Simulation summary

formula	system	theory	remark	formation energy relative to 0.75 perovskite SrZrO₃ + 0.25 perovskite CaZrO₃ [meV per formula unit]
perovskite SrZrO₃ with 2 Sr replaced by Ca in a supercell of 8 formula units	single SQS, relaxed to zero stress	PBEsol	not checked against measurements	32.8